Calculated properties

We ran r²SCAN+rVV10 on a single In adatom on freestanding 1H-MoS2 monolayer with a vertical O_S + O_S substitutional pair (where it lands) and found that its Bader effective charge of In, positive for electron loss is 0.81 e and its r_min(In–O) is 2.28 Å.
When a surface In atom (bonded to 3 P, and to O of the adsorbate; 0.2 Å below the adsorbate-free surface's top heavy atom) beside the adsorbed product of the step MeOH → OMe* + H* (MeOH dissociates at a bond to H) on bare, unpassivated (110) InP (coverage 0.68 per nm²) is calculated with r²SCAN on r²SCAN+rVV10 geometries (remark: the product may have lower forms), the ground-state QTAIM charge of In is 1.18 e and the Bader charge on core-ionised In, counting the hole's positive charge is 1.39 e.
When In replacing N (In_N) in Ti2AlN [P6_3/mmc, No. 194] is calculated with DFT (r2SCAN), the QTAIM atomic charge q(In) is -1.03 e, the atomic magnetic moment of indium is 0 Bohr magnetons, the Ω_rel is 27.5 Å^3, the shortest indium-titanium distance is 2.42 Å and the shortest indium-nitrogen distance is 3.03 Å.
We ran DFT (r2SCAN) on F on O's site next to In on Hf's site in monoclinic HfO2 [P21/c] (charge -2, on the O site with 3 Hf at 2.04 to 2.14 Å, atom: In with 4 O at 2.13 to 2.70 Å, part of the defect) and found that its In Bader charge q (ground state) is 0.96 e.
When In replacing Si (In_Si) in MoSi2 (moly disilicide) [I4/mmm, No. 139] is calculated with DFT (r2SCAN), the QTAIM atomic charge q(In) is 0.29 e, the atomic magnetic moment of indium is 0 Bohr magnetons, the Ω_rel is 9.3 Å^3, the shortest indium-silicon distance is 2.65 Å and the shortest indium-molybdenum distance is 2.67 Å.
We ran r²SCAN on r²SCAN+rVV10 geometries on a surface In atom (bonded to 4 O, and to Cl of the adsorbate; 1.6 Å below the adsorbate-free surface's top heavy atom) beside reacted HfCl4 (split into Cl3Hf (on In and O) and Cl (on In)) on hydroxylated cubic bixbyite In2O3(111) (3.4 bridging OH/nm²) (coverage 0.56 per nm²) (remark: other products may be lower) and found that its ground-state QTAIM charge of In is 1.89 e and its Bader charge on core-ionised In, counting the hole's positive charge is 2.30 e.
When In replacing C (In_C) in TiC (titanium(IV) carbide) [Fm-3m, No. 225] is calculated with DFT (r2SCAN), the QTAIM atomic charge q(In) is -0.02 e, the atomic magnetic moment of indium is 0 Bohr magnetons, the Ω_rel is 17.6 Å^3, the shortest indium-titanium distance is 2.46 Å and the shortest indium-carbon distance is 3.06 Å.
We ran DFT (r2SCAN) on In_i migration in TiAlN2 [I4_1/amd, No. 141] (an ordered alloy) and found that its q_Bader(In) at the transition state is 0.77 e, its m_In at the TS is 0 Bohr magnetons, its V_rel (saddle point) is 33.5 Å^3, its minimum In-N distance at the transition state is 1.98 Å, its minimum In-Al distance at the transition state is 2.35 Å and its minimum In-Ti distance at the transition state is 2.42 Å.
When vacancy-mediated migration of In in MoP (molybdenum monophosphide) [P-6m2, No. 187] (on Mo's site, paired with a vacancy of Mo) is calculated with DFT (r2SCAN) (remark: a structure wasn't relaxed in its final electronic state), the q_Bader(In) at the transition state is 0.98 e, the m_In at the TS is 0.01 Bohr magnetons, the V_rel (saddle point) is 14.7 Å^3, the minimum In-P distance at the transition state is 2.57 Å and the minimum In-Mo distance at the transition state is 3.13 Å.